DFT results

Task: estimate the DFT (r2SCAN) result for Fe7Al3 intermetallic (C2/m) (remark: metallic, and in good metals electrons carry most of the heat).
Answer: Pugh's ratio B/G 2.58, P-wave velocity VP 5.99 km s⁻¹, transverse wave speed cT 3.03 km s⁻¹, average sound velocity 3.40 km s⁻¹, Debye temperature 438 K and minimum phonon thermal conductivity 1.3 W m⁻¹ K⁻¹